formula, symmetry, theory, remark, ΔE_f [eV/atom]
Pb₂HgSnS₄, "Pmm2, #25", HSE06, -, -0.36
Sc₃Se₂S, "Cmcm, #63", SevenNet-l3i5 (machine-learned potential), -, -1.67
Zn₂SbBr, "I4̄2d, #122", optPBE-vdW, -, -0.42
ordered TaSb₀.₂₅As₁.₇₅, "P1, #1", SOGGA, doubtful: it includes the strain energy of another functional's geometry, -0.48